With MGGAC, we obtain for Hg2Be3S4Se (space group I-4m2) a reciprocal of the direction-averaged inverse hole effective mass of 0.468 m₀.